DFT results

tetragonal Li2HfTiIr2Ge2 (P-4m2) | HSE | calculated energy gap 1.80 eV
hcp Pb | r²SCAN | G 10.4 GPa | Young's modulus (Y) 29.0 GPa | Poisson coefficient 0.39 | mass per unit volume 11.1 g/cm^3 | incompressibility K 44.3 GPa | A^U 0.50; vs measured: bulk modulus 46.63 GPa (hcp, high-pressure phase, extrapolated to zero pressure, diamond anvil XRD); Pb (Fm-3m): shear modulus 5.4 GPa (polycrystal, rolled), Young's modulus 16 GPa (thin rod), Poisson's ratio 0.43 (approximate), density 11.34 g/cm³ (sheet)
orthorhombic LaCrB4 (Pbam) | r²SCAN | abs(C_Q) for Cr 9.79 MHz | max. NQR freq. (Cr) 4.92 MHz
Sn3As2P (I4/mmm) | r²SCAN | L* 89 | redness (a*) -2 | CIE b* 1 | chroma in the CIE L*a*b* colour space 2
TaGaAl2 (I4/mmm) | r²SCAN | Ta 5d PDOS at E_F (states/eV/Ta atom) 0.38 | Ga 4s PDOS at E_F (states/eV/Ga atom) 0.001 | Ga 4p PDOS at E_F (states/eV/Ga atom) 0.058 | Al 3p PDOS at E_F (states/eV/Al atom) 0.018
monoclinic Sr2InZrO6 (P21/c) | r²SCAN | G 57.7 GPa | Young's modulus (Y) 151 GPa | Poisson coefficient 0.31 | mass per unit volume 5.64 g/cm^3 | incompressibility K 133 GPa | A^U 0.12
orthorhombic LaCuIn4 (Cmcm) | r²SCAN | width of the hyperbolic region 0.00 eV | mean interband ε″ (800–2500 nm) 58
tetragonal garnet CaGeO3 | r2SCAN shifted to the HSE06 gap | lowest photon energy with direct absorption coefficient α_dir ≥ 1 μm⁻¹ 4.90 eV | calculated absorption edge offset above E_g 0.32 eV | lowest photon energy with direct absorption coefficient α_dir ≥ 10 μm⁻¹ 5.86 eV | absorption coefficient at 589 nm from direct transitions 0.00 per μm | η_max of an ideal 0.5 μm thick solar cell (direct transitions only) 0.0 %